Simulation summary

splitting of chemisorbed HCl into chlorine and hydrogen adatoms on Rh(111) pre-covered by chlorine at 4.0 atoms/nm², simulation cell of 1.01 nm² in the surface plane; harmonic transition-state theory on RPBE//rev-vdW-DF2 (remark: an adsorbed state may be short-lived; the saddle is mainly another motion than the bond's breaking; the reactant is unbound in this method, so this means little); log10 kf(200 °C) in s⁻¹ 12.8; log10 kf(300 °C) in s⁻¹ 12.9; log10 kf(400 °C) in s⁻¹ 12.9
reaction Al(CH3CH(CH2)CH3)(N(CH3)2)* → Al(N(CH3)2)* + CH3CH(CH2)CH3* on Al-terminated Al3Ta(110); harmonic transition-state theory on RPBE//rev-vdW-DF2; log10 kf(200 °C) in s⁻¹ -0.1; log10 kf(300 °C) in s⁻¹ 2.0; log10 kf(400 °C) in s⁻¹ 3.5; lg(k_rev/s⁻¹) at 300 °C, site-normalised, unit coverages 8.6
the reaction Ru(cyclo[C(CHCH3)CHCHCHCH])(EtCp)* → Ru(EtCp)* + cyclo[C(CHCH3)CHCHCHCH]* on Ru(0001); harmonic transition-state theory on optB88-vdW//rev-vdW-DF2 (remark: the same calculation in rev-vdW-DF2 missed its lab check on barriers); log10 kf(200 °C) in s⁻¹ 12.5; log10 kf(300 °C) in s⁻¹ 12.7; log10 kf(400 °C) in s⁻¹ 12.8; lg(k_rev/s⁻¹) at 300 °C, site-normalised, unit coverages 3.7
Mo(CH₃)Cl₂* fragmentation step giving MoCl₂* + CH₃* on an Mo(110) slab; harmonic transition-state theory on RPBE//rev-vdW-DF2; log10 kf(200 °C) in s⁻¹ 12.3; log10 kf(300 °C) in s⁻¹ 12.4; log10 kf(400 °C) in s⁻¹ 12.4; lg(k_rev/s⁻¹) at 300 °C, site-normalised, unit coverages 3.5
breakdown of CH₃NC(CH₃)NCH₂ already adsorbed on Al-terminated θ-CuAl₂(001) into co-products CH₃CNCH₃* and CH₂N*; harmonic transition-state theory on r2SCAN+rVV10//rev-vdW-DF2 (remark: the same calculation in rev-vdW-DF2 missed its lab check on barriers); log10 kf(200 °C) in s⁻¹ 1.5; log10 kf(300 °C) in s⁻¹ 3.4; log10 kf(400 °C) in s⁻¹ 4.7; lg(k_rev/s⁻¹) at 300 °C, site-normalised, unit coverages 3.5; log10 γ at 300 °C, γ = reaction probability per gas-surface collision 0.0
the reaction PO* → O* + P* on Si-terminated C54-TiSi2(111); harmonic transition-state theory on RPBE//rev-vdW-DF2; log10 kf(200 °C) in s⁻¹ 11.1; log10 kf(300 °C) in s⁻¹ 11.5; log10 kf(400 °C) in s⁻¹ 11.7; lg(k_rev/s⁻¹) at 300 °C, site-normalised, unit coverages 3.2
reaction TiCpCl2* → TiCpCl* + Cl* on N/Ti-terminated TiN(100); harmonic transition-state theory on optB88-vdW//rev-vdW-DF2 (remark: the same calculation in rev-vdW-DF2 missed its lab check on barriers); log10 kf(200 °C) in s⁻¹ 4.6; log10 kf(300 °C) in s⁻¹ 6.0; log10 kf(400 °C) in s⁻¹ 7.1; lg(k_rev/s⁻¹) at 300 °C, site-normalised, unit coverages 10.2
the reaction SiF3N(CH3)2* → N(CH3)2* + SiF3* on Si-terminated hexagonal MoSi2(10-11); harmonic transition-state theory on rev-vdW-DF2 (remark: this method missed its lab check on barriers; the saddle is mainly another motion than the bond's breaking); log10 kf(200 °C) in s⁻¹ 5.4; log10 kf(300 °C) in s⁻¹ 6.4; log10 kf(400 °C) in s⁻¹ 7.0; lg(k_rev/s⁻¹) at 300 °C, site-normalised, unit coverages 2.5; log10 γ at 300 °C, γ = reaction probability per gas-surface collision -6.5
the reaction AlH2Cl* → AlH2* + Cl* on Al/Co-terminated CoAl(110); harmonic transition-state theory on r2SCAN+rVV10//rev-vdW-DF2 (remark: the same calculation in rev-vdW-DF2 missed its lab check on barriers; the slab's lower magnetic state isn't used); log10 kf(200 °C) in s⁻¹ 0.9; log10 kf(300 °C) in s⁻¹ 2.8; log10 kf(400 °C) in s⁻¹ 4.2; lg(k_rev/s⁻¹) at 300 °C, site-normalised, unit coverages 8.5; log10 γ at 300 °C, γ = reaction probability per gas-surface collision 0.0
the reaction AlI2* → AlI* + I* on Al/Ni-terminated NiAl(110); harmonic transition-state theory on RPBE//rev-vdW-DF2; log10 kf(200 °C) in s⁻¹ 11.0; log10 kf(300 °C) in s⁻¹ 11.2; log10 kf(400 °C) in s⁻¹ 11.3; lg(k_rev/s⁻¹) at 300 °C, site-normalised, unit coverages 10.7
dissociation of adsorbed NbCl₄ into NbCl₃* and Cl* on Si-terminated NbSi₂(10-12); harmonic transition-state theory on rev-vdW-DF2 (remark: this method missed its lab check on barriers; the saddle is mainly another motion than the bond's breaking); log10 kf(200 °C) in s⁻¹ 11.5; log10 kf(300 °C) in s⁻¹ 11.7; log10 kf(400 °C) in s⁻¹ 11.9
decomposition of chemisorbed or physisorbed CH₃CH to surface-bound CH₂CH and H on Co/Si-terminated CoSi₂(110); harmonic transition-state theory on rev-vdW-DF2 (remark: this method missed its lab check on barriers); log10 kf(200 °C) in s⁻¹ 8.2; log10 kf(300 °C) in s⁻¹ 9.0; log10 kf(400 °C) in s⁻¹ 9.5; lg(k_rev/s⁻¹) at 300 °C, site-normalised, unit coverages 10.7
the reaction CH3CH2CH2* → CH3CHCH2* + H* on Co(0001); harmonic transition-state theory on optB88-vdW//rev-vdW-DF2 (remark: the same calculation in rev-vdW-DF2 missed its lab check on barriers); log10 kf(200 °C) in s⁻¹ 11.6; log10 kf(300 °C) in s⁻¹ 11.9; log10 kf(400 °C) in s⁻¹ 12.0; lg(k_rev/s⁻¹) at 300 °C, site-normalised, unit coverages 8.3
PO* dissociation to O* and P* on the Al-terminated RuAl(100) surface; harmonic transition-state theory on rev-vdW-DF2 (remark: this method missed its lab check on barriers); log10 kf(200 °C) in s⁻¹ 8.6; log10 kf(300 °C) in s⁻¹ 9.4; log10 kf(400 °C) in s⁻¹ 9.9; lg(k_rev/s⁻¹) at 300 °C, site-normalised, unit coverages 1.7
surface reaction Ti(CH₃)* + H* → Ti* + CH₄* on the Al-terminated Al₃Ti(110) surface; harmonic transition-state theory on RPBE//rev-vdW-DF2 (remark: the saddle is only one stage's, and another may be higher; DFT didn't follow the whole path); log10(kf/s⁻¹) at 200 °C, per site at unit coverages 11.1; log10(kf/s⁻¹) at 300 °C, per site at unit coverages 11.6; log10(kf/s⁻¹) at 400 °C, per site at unit coverages 11.9; lg(k_rev/s⁻¹) at 300 °C, site-normalised, unit coverages 7.4
WBr* + H* -> W* + HBr* on tungsten(110); harmonic transition-state theory on rev-vdW-DF2 (remark: this method missed its lab check on barriers; a lower minimum lies just before the saddle); log10(kf/s⁻¹) at 200 °C, per site at unit coverages -13.5; log10(kf/s⁻¹) at 300 °C, per site at unit coverages -8.7; log10(kf/s⁻¹) at 400 °C, per site at unit coverages -5.4